{"formula": "amorphous In-Ga mixed oxide with a molar In-to-Ga ratio of 1:1", "case": "O atom (bonded to 2 In and 2 Ga; 3.36 Å from the defect) at an O vacancy (charge 0; the missing O was bonded to 3 In and 1 Ga; nearest metals In at 1.7 Å, In at 2.0 Å, In at 2.4 Å, Ga at 2.4 Å and Ga at 3.4 Å)", "xc": "LAK on r2SCAN geometries", "remark": "such values missed their lab check; a learned potential made the glass", "¹⁷O quadrupolar coupling constant C_Q [MHz]": -2.03}
{"formula": "wurtzite BeO", "sg": "P63mc", "case": "interstitial Br, in the lowest form on its migration path", "xc": "GGA-PBEsol", "remark": "a rival form or path lies close; not checked against measurements", "trace of the relaxation volume tensor for q = +1, E_F at the VBM [Å³]": 26.0, "defect relaxation volume in charge state +1 at E_F = E_CBM [Å³]": 33.7}
{"formula": "bare anatase TiO2(101)", "case": "Zr atom (bonded to 4 Cl, and to 3 O of the surface) of intact adsorbed ZrCl4, coverage 0.86 per nm²", "xc": "PBEsol ΔSCF on r2SCAN+rVV10 geometries", "remark": "its lab check passed, but had no case like this; its calibration, in a metal, may not carry over; less sure for a transition metal in a compound", "Zr 3d5/2 BE (vs. E_vac of the adsorbate-free surface, one-point calibration to experiment) [eV]": 187.22}
{"formula": "InGaZnO₄", "sg": "P2/m", "case": "Li_Zn-Mg_Zn complex, Ga and Zn ordered in rows, charge +1, spin 1, about Cs symmetry, nucleus: Mg with 5 O at 1.97 to 2.17 Å, part of the defect, 4.11 Å from the atom with the most spin", "xc": "HSE", "remark": "the isotropic part lacks core polarization", "²⁵Mg A-tensor eigenvalue closest to zero [MHz]": -0.01, "²⁵Mg A-tensor eigenvalue ranked second by absolute value [MHz]": 0.13, "largest-magnitude ²⁵Mg A-tensor eigenvalue [MHz]": 0.15}
{"formula": "Si3Ge (P-4m2) with Ga on 1.56% of the Ge sites (1.9×10²⁰ cm⁻³)", "case": "ordered alloy, periodic array of neutral dopants, at the undoped r2SCAN lattice", "xc": "r²SCAN", "remark": "not checked against measurements", "change in the hole Fermi energy due to spin-orbit coupling (measured down from the valence band edge, rigid-band undoped host, same hole count) [eV]": 0.035}
{"formula": "amorphous mixed oxide of indium, gallium and zinc in the atomic proportions 5:1:6", "case": "O atom (bonded to 2 In and 2 Zn; 2.86 Å from the defect) at an O vacancy with one H 3.2 Å away (charge -1; as H on metal; the missing O was bonded to 1 In, 1 Ga and 1 Zn; the metals nearest to the vacant site are In at 1.7 Å, In at 2.0 Å, In at 2.3 Å, Zn at 2.3 Å and Zn at 3.7 Å)", "xc": "r²SCAN", "remark": "not checked against measurements; a learned potential made the glass; the structure isn't a minimum in HSE06; metals trap two of the electrons, and in HSE06 such forms are almost never as stable as charge +1; without the cell's charged background, about 0.2 eV higher per unit of positive charge; with the core hole its sign may differ", "O 1s binding energy shift in the initial-state approximation, relative to the O mean in the pristine film [eV]": -0.36, "initial-state chemical shift of the O 1s XPS binding energy from the same atom's defect-free value [eV]": 0.13}
{"formula": "amorphous mixed oxide of indium, gallium and zinc in the atomic proportions 1:1:2", "case": "Ga atom (neighbours O at 1.84, 1.85 and 1.88 Å; H at 1.52 Å; nearest metal In at 2.94 Å; 1.52 Å from the defect) at an O vacancy with one H 3.7 Å away (charge -1; as H on metal; the missing O was bonded to 2 Ga and 1 Zn; the metals nearest to the vacant site are Zn at 1.4 Å, In at 1.9 Å, Zn at 2.3 Å, Ga at 3.0 Å and Zn at 3.3 Å)", "xc": "HSE06 ΔSCF on r2SCAN geometries", "remark": "not checked against measurements; a learned potential made the glass; metals trap two of the electrons, and in HSE06 such forms are almost never as stable as charge +1; without the cell's charged background, about 0.2 eV higher per unit of positive charge", "Ga 2p BE shift vs. mean Ga BE of the defect-free film [eV]": 0.08}
{"formula": "wurtzite GaN", "sg": "P63mc", "case": "O on N's site next to a vacancy of N, charge +1, spin 1/2, about Cs symmetry, nucleus: Ga with 2 N at 1.96 Å and 1 O at 2.10 Å, with the most spin", "xc": "PBEsol on HSE06 geometries", "nuclear quadrupole coupling constant (NQCC) of gallium-69 [MHz]": 45.0, "spin density integrated over the atom's Voronoi cell [electrons]": 0.195}
{"formula": "orthorhombic GeSe", "case": "Te_Se", "xc": "r2SCAN+rVV10 with HSE06 band edges", "only stable charge state [e]": 0.00}
{"formula": "β-Si₃N₄(0001) with 6.0 OH/nm² and 6.0 NH/nm²", "case": "band of the antisymmetric deformation of CH3 bonded to N (mixed with the umbrella of CH3 bonded to N; 12 modes per cell) at the reacting site after the step O-H* + Hf(NMe2)4 → O-Hf(NMe2)3* + HNMe2, A_cell = 1.5 nm²", "xc": "r2SCAN+rVV10", "remark": "such values missed their lab check in r2SCAN+rVV10; the product may have lower forms", "lowest harmonic frequency in the band [cm^-1]": 1438, "maximum harmonic wavenumber among the band's modes [cm^-1]": 1515}
{"formula": "2H-WSe₂", "case": "N_Se-O_Se complex, 2H polytype, at the measured lattice, charge -1, C3v symmetry, local vibrational mode: the 3rd highest of 5, shared by the defect's N and O", "xc": "GGA-PBEsol", "harmonic frequency [cm^-1]": 502}
{"formula": "B1 PbS", "case": "Moᵢ", "xc": "HSE", "remark": "a lower state may be missing; spin-orbit coupling matters here, and is left out; less sure for a partly filled d or f shell; this method missed its lab check", "(3+/4+) transition level above the valence band [eV]": 0.33, "(3+/4+) transition level below the conduction band [eV]": 0.48}
{"formula": "polar orthorhombic HfO₂", "sg": "Pca2₁", "case": "Si_Hf, spin state with total moment 1 μB for defect charge +1 and 0 μB for defect charge 0", "xc": "HISS", "remark": "such values missed their lab check", "vertical emission energy for radiative electron capture at charge state +1 [eV]": 3.62, "optical ionization energy (vertical) for hole detrapping from charge +1 [eV]": 3.35}
{"formula": "restructured hexagonal La₂O₃(0001) surface, hydroxylated with OH groups, onto which 6.7 HCl per nm² have been adsorbed", "case": "reaction HCl(g) → HCl(surface, split or whole), A = 1.20 nm² per surface cell", "xc": "rev-vdW-DF2//r2SCAN+rVV10", "remark": "not checked against measurements; a rebuilt layer, which a real surface needn't reach", "mean differential reaction energy over the coverage step from 5.0 per nm² to this coverage [eV]": -1.52}
{"formula": "surface reaction CH₃CH₂I_ads → C₂H₅_ads + I_ads on Ru(0001) with 4.9 × 10¹⁴ cm⁻² of preadsorbed I", "case": "lateral cell area: 1.02 nm²", "xc": "rev-vdW-DF2", "remark": "further bonds break past the saddle", "transition-state C–I bond length for the bond being broken [Å]": 2.80, "ν_imag of the transition state (magnitude, slab frozen) [cm^-1]": 57, "q_Bader(ads) at the TS [e]": -0.08, "ZPVE correction to the forward barrier height [eV]": -0.13}
{"formula": "2H-WSe₂:Ru (P63/mmc, [Ru] = 6.7×10²⁰ cm⁻³, 4.17% of W sites)", "case": "bulk layered crystal, periodic neutral dopants, undoped r2SCAN+rVV10 lattice, site symmetry mm2, no SOC", "xc": "TASK on r2SCAN+rVV10 geometries", "remark": "not checked against measurements; another form is close in energy, and other methods may prefer it; one dopant per cell can't show mixed charge states", "number of itinerant carriers in the host bands per dopant": 0.00}
{"formula": "splitting of SiCl₂N(CH₃)₂* into N(CH₃)₂* and SiCl₂* on the (010) face of NiSi terminated by nickel and silicon (b the shortest axis, c the longest)", "xc": "r2SCAN+rVV10//rev-vdW-DF2", "remark": "not checked against measurements", "Δ_rE for separately adsorbed species [eV]": -0.46}
{"formula": "hydroxylated (101) surface of α-cristobalite SiO₂, 4.9 OH nm⁻², all single silanols", "case": "reaction O-Mn(iPr-amd)* + H2S → O-Mn(SH)* + HiPr-amd (co-reactant's ligand exchange; following O-H* + Mn(iPr-amd)2 → O-Mn(iPr-amd)* + HiPr-amd; the grafted Mn is bonded to one O and one OH of the surface; iPr-amd = N,N'-diisopropylacetamidinato), lateral cell area of 1.63 nm²", "xc": "rev-vdW-DF2//r2SCAN+rVV10", "remark": "r2SCAN+rVV10 missed its lab check on barriers; a barrierless path may exist; a lower path may exist", "activation energy from the adsorbed state [eV]": 0.22, "apparent activation energy (TS relative to the separated reactants) [eV]": -0.21, "E_a,rev (from adsorbed products) [eV]": 1.15, "E_a,overall incl. desorption (largest energy increase from any state to a later one) [eV]": 1.72}
{"formula": "solid Zn(tmeda)(C4H9)2 (C4H9 has SMILES C[CH-]CC)", "case": "molecular solid crystallizing in C2/c, primitive cell containing 2 formula units", "xc": "r2SCAN+rVV10//rev-vdW-DF2", "remark": "the same calculation in rev-vdW-DF2 missed its lab check on differences between like compounds", "static energy of sublimation ΔE_sub, phonons and molecular vibrations excluded [kJ/mol]": 129.9, "ΔH_sub(298 K) estimated as ΔE_static − 2RT [kJ/mol]": 124.9}
{"formula": "near-interface In_P in the Al₂O₃/In-terminated InP(001) system", "case": "4.7 Å into the InP from interface 2, the lower cation-terminated (001) face of InP against Al2O3, at a site bonded to 4 In", "xc": "HISS", "remark": "one site in one model; a metastable level in HSE06; the same calculation in HSE06 missed its lab check", "E_t − E_v (+2/+1), InP [eV]": 0.73, "E_t − E_v (+1/0), InP [eV]": 0.63}
{"formula": "an extra Rh atom in amorphous TeO2", "case": "charge +2, Fermi level at mid-gap, mean over cells' lowest sites", "xc": "HSE06 on r2SCAN geometries", "remark": "not checked against measurements; a learned potential made the glass", "solution energy (atomic Rh reference) [eV]": -3.39}
{"formula": "monoclinic (P21/c) ZrO2 with Ca on 6.25% of the cation sites and Mo on 6.25% of the cation sites", "case": "stress-free, one quasi-random Zr28Ca2Mo2O64 cell", "xc": "r2SCAN+rVV10", "mean Born dynamical charge of Ca [e]": 2.58, "mean Born dynamical charge of Zr [e]": 5.35, "mean Born dynamical charge of Mo [e]": 6.58, "mean Born dynamical charge of O [e]": -2.63}
{"formula": "the reaction Co(acac)3* → Co(acac)2* + acac* on Co(0001)", "case": "acac: acetylacetonate", "xc": "optB88-vdW//rev-vdW-DF2", "remark": "this method puts whole depositions too far uphill", "Δ_rE for separately adsorbed species [eV]": -0.40}
{"formula": "amorphous Ga2O3", "case": "Ga atom (bonded to 4 O; 3.80 Å from the defect) at interstitial H (charge -1; as H on metal; nearest metals Ga at 1.5 Å, Ga at 2.6 Å, Ga at 3.4 Å, Ga at 3.4 Å and Ga at 3.5 Å)", "xc": "HSE06 on r2SCAN geometries", "remark": "such values missed their lab check; a learned potential made the glass; usually not the lowest form at this charge", "quadrupole interaction constant C_Q of the ⁷¹Ga nucleus [MHz]": 10.8}
{"formula": "ZnSnO₃ in non-crystalline form", "case": "reaction Zn-O + H2O → Zn-OH + H-O of one molecule with one Zn-O bond, at the bond with the lowest TS energy found", "xc": "r2SCAN on r2SCAN+rVV10 geometries", "remark": "barely checked against measurements; a learned potential made the glass; probably about 0.2 eV too low, to judge by coupled cluster on molecules; the search is unsure in glasses with a metal", "barrier to reaction from the molecule's energetically most favourable state beside the bond [eV]": 0.47}
{"formula": "HfF₄(100) slab", "case": "ligand transfer F* + WCl6 → Cl* + WFCl5, which hands Cl to a top Hf atom (originally bonded to 6 F), A = 1.52 nm² per surface cell", "xc": "transition-state theory on rev-vdW-DF2//r2SCAN+rVV10", "remark": "r2SCAN+rVV10 missed its lab check on barriers", "base-10 logarithm of the forward rate per unoccupied site in s⁻¹, from the gas at 1 Torr, 150 °C": -3.0, "base-10 logarithm of the forward rate per unoccupied site in s⁻¹, from the gas at 1 Torr, 250 °C": -2.4, "base-10 logarithm of the forward rate per unoccupied site in s⁻¹, from the gas at 1 Torr, 350 °C": -2.0, "common logarithm of the elementary-step rate constant in s⁻¹ at 150 °C, referenced to the adsorbed state": 2.6, "common logarithm of the elementary-step rate constant in s⁻¹ at 250 °C, referenced to the adsorbed state": 4.5, "common logarithm of the elementary-step rate constant in s⁻¹ at 350 °C, referenced to the adsorbed state": 5.7}
{"formula": "baddeleyite (ZrO₂)", "case": "Si_Zr-Ta_Zr complex, charge 0, spin 1/2, about C1 symmetry, nucleus: Ta with 7 O at 1.95 to 2.27 Å, part of the defect, 3.74 Å from the atom with the most spin", "xc": "PBEsol on HSE06 geometries", "remark": "this charge is never the stable one", "spin density integrated over the atom's Voronoi cell [electrons]": 0.015}
{"formula": "gas-phase formation of RhCl₂I and SiH₂ClI from RhCl₃ and SiH₂I₂ via ligand exchange", "xc": "PW6B95-D3(BJ)//ωB97X-D3(BJ)", "remark": "not checked against measurements; a ground state's spin is unsure; a lower saddle may exist", "enthalpy barrier at 298 K with respect to the free reactants on the triplet potential energy surface [kJ/mol]": -48.9}
{"formula": "alpha-quartz GeO2", "sg": "P3121", "case": "F on O's site next to F on O's site, charge +1, spin 1/2, about C1 symmetry, nucleus: O with 2 Ge at 1.74 to 1.76 Å, 3.07 Å from the atom with the most spin", "xc": "r2SCAN on HSE06 geometries", "remark": "this charge is never the stable one; in a test radical the isotropic part was over 25% off the all-electron value", "¹⁷O isotropic hyperfine coupling constant [MHz]": -18.5, "axial component of the ¹⁷O hyperfine tensor, (A∥ − A_iso)/2 [MHz]": -3.31}
{"formula": "H at the Σ3 [11̄0] symmetric tilt grain boundary with (111) boundary plane in bcc W", "case": "interstitial, 2.87 solute atoms/nm²", "xc": "r²SCAN", "min. H-W interatomic distance, d_min [Å]": 2.00, "QTAIM (Bader) atomic charge of the H solute [e]": -0.44, "solute-induced expansion normal to the boundary (relative to the clean boundary) [Å]": 0.03}
{"formula": "wurtzite AlN", "sg": "P63mc", "case": "O on N's site next to Zr on Al's site, charge -1, Cs symmetry", "xc": "RPBE at r2SCAN's lattice", "⟨d(O–Al)⟩ over 2 Al neighbors of the defect O [Å]": 1.784}
{"formula": "W₂N", "sg": "I4₁/amd", "case": "isolated 0.75 nm thick (101) slab, 12 atomic layers thick, W termination on both surfaces, each cut 0.94 Å above the underlying N/W plane, T = 300 K, I ∥ [11̄1̄]", "xc": "PBEsol on rescaled r2SCAN geometries", "remark": "not checked against measurements; functionals differ widely on its moments", "width-normalized ballistic conductance [G₀/nm]": 4.80, "G_ballistic/A [×10¹⁵ S/m²]": 0.496, "area-normalized ballistic conductance relative to bulk": 0.589, "bulk-normalized conductivity (CRTA, same τ as bulk)": 0.344}